We ran DFT (PBEsol) on C15 CaPd₂ and found that its cell volume per atom is 18.3 Å³/atom.
When bcc W is calculated with r2SCAN meta-GGA, the bulk elastic modulus is 320 GPa. When it is measured, the bulk modulus is 310 GPa (bcc, 298 K).
When a sheet of WSSe (-1% biaxial strain in its plane) is calculated with DFT (PBE), the min. optical phonon freq. at Γ (imag. as negative) is 198.2 cm-1.
When LiTaS3 (R3c) is calculated with r2SCAN+rVV10, the computed lowest direct band-gap energy E_dir is 1.239 eV.
We ran PET-MAD-S 1.6 (machine-learned potential) on cubic BaTiO₃ and found that its min. optical phonon freq. at Γ (imag. as negative) is -211.7 cm-1.
When InGa₂PBi₂ (P3m1, No. 156) is calculated with DFT (PBEsol), the cell volume per atom is 29.5 Å³/atom.
We ran DFT-LDA on Sc2GaAlO6 (R3) and found that its harmonic mean of the directional hole effective masses is 1.587 mₑ.
When a sheet of MoSSe is calculated with PBE0@PBE (remark: doubtful), the E_vac − E_CBM is 2.88 eV.